First-principles data

Q: What does r2SCAN give for Cs2IrCl4I2 (space group #139)?
A: The crystallographic density D_x is 4.715 g/cc, the average nearest-neighbor distance ⟨d_NN⟩ is 2.726 Å, the unit-cell parameter a is 7.974 Å, the c is 9.456 Å and the mean nearest-neighbour distance of I is 2.660 Å.

Task: estimate the PBEsol+D3(BJ) result for CdZn5O6 (space group #157).
Answer: calculated widest gap in the density of states around E_F 0.383 eV and calculated electronic gap between occupied and empty levels 0.383 eV

Task: estimate the HSE06 result for a substitutional Nb impurity at the vanadium site (site 3 of 4) in silver vanadium trioxide (space group #1) (1-in-8 replacement) (remark: doubtful: the cells may differ in a second way, such as a distortion that only some of them made, so their differences needn't come from the stated change).
Answer: calculated widest gap in the density of states around E_F 3.267 eV and calculated electronic gap between occupied and empty levels 3.267 eV

Task: estimate the r2SCAN+SOC result for Ti4InGeC2 (space group #187) (remark: doubtful: it includes the strain energy of another functional's geometry).
Answer: formation enthalpy -0.88 eV atom⁻¹

Task: estimate the r2SCAN result for a substitutional Mg impurity at the In site (site 3 of 3) in In3N2P (space group #36) (1-in-12 replacement).
Answer: density of states within about 0.4 eV of the Fermi energy 0.102 states/eV per atom

Q: What does HSE06 give for ScZnIn2 (001) (space group #63) (t_film = 9.9 Å) (remark: doubtful: it includes the strain energy of another functional's geometry)?
A: The surface energy is 0.85 J/m².

Task: estimate the WC result for AlSb (space group Cm) (remark: doubtful: it includes the strain energy of another functional's geometry).
Answer: formation enthalpy 0.14 eV atom⁻¹
When AlSb (zincblende, F-43m) is measured, the formation enthalpy is -50.2 kJ/mol (300 K).

Task: estimate the r2SCAN result for a neutral Rh-on-Sn antisite in LuRhSn (space group P31m) (27-atom cell, from the pure elements).
Answer: E_form 1.29 eV

Q: What does LDA give for IrCo3Te8 (space group #12)?
A: The density of states within about 0.4 eV of the Fermi energy is 0.612 states/eV per atom.

Q: What does PBEsol give for a substitutional Sb impurity at the Sn site in Ba3Pt4Sn4 (space group #217) (doped with 25% antimony)?
A: The density of states within about 0.4 eV of the Fermi energy is 0.547 states/eV per atom.

Q: What does MACE-MPA-0 (machine-learned potential) give for the (100) surface of Fe2Ir (space group C2/m) (16.7 Å film)?
A: The surface energy is 2.68 J/m².

Q: What does TM give for In2Al2BAs5 (11-20) (space group #160) (t_film = 8.0 Å) (remark: doubtful: it includes the strain energy of another functional's geometry)?
A: The surface energy is 0.46 J/m².

Task: estimate the HSE06 result for a substitutional Te impurity at the Sb site (site 1 of 2) in Zn2Sn2AsSb3 (space group #5) (1-in-12 replacement).
Answer: calculated widest gap in the density of states around E_F 0.297 eV and calculated electronic gap between occupied and empty levels 0.000 eV

Q: What does r2SCAN give for a substitutional Pt impurity at the Fe site (next to 8 Fe) in Fe5Al (space group #12) (1-in-20 replacement)?
A: The energy of substitution is -0.55 eV.

Q: What does r2SCAN give for Cs2AgVS4 (010) (space group #70) (t_film = 10.5 Å)?
A: The VBM depth below vacuum is 4.61 eV.

Task: estimate the r2SCAN+rVV10 result for Pd2CuSn (space group #123) (remark: doubtful: the average over energy may be far from the value at the Fermi level itself, and can even change the other way).
Answer: density of states within about 0.4 eV of the Fermi energy 0.380 states/eV per atom

Q: What does r2SCAN+SOC give for a neutral Pd-site vacancy in IrPd2Te6 (space group #162) (27-atom simulation cell)?
A: The density of states within about 0.4 eV of the Fermi energy is 0.383 states/eV per atom.

Q: What does N12 give for a (100)-oriented film of TiWCu (~8 Å thick, indexed on the ordered crystal's axes, outermost Cu replaced by Ni)?
A: The electron work function is 3.51 eV.

Q: What does PBEsol+SOC give for Nd substituting for La in LaCoH6 (space group R-3m) (1 in 4) (remark: doubtful)?
A: The calculated widest gap in the density of states around E_F is 0.355 eV.

Task: estimate the MACE-MPA-0 (machine-learned potential) result for PdNiSb4 (space group #14).
Answer: formation enthalpy -0.26 eV atom⁻¹

Task: estimate the PBEsol result for neutral antisite Ti on the Ta sublattice (site 1 of 2) in Ti4Ta3NbC8 (space group #2) (32-atom supercell, referenced to the pure elements).
Answer: E_form -0.48 eV

Q: What does PBEsol give for PtCu2Ni4 (space group #2)?
A: The net magnetization is 0.30 μ_B/atom.

Q: What does BEEF-vdW give for BeAg2SnTe3S (space group P1)?
A: The calculated bandgap is 0.44 eV.

Task: estimate the PET-MAD-S 1.6 (machine-learned potential) result for Sc4SbTeSe2 (space group P2/m).
Answer: average volume per atom 22.8 Å^3/atom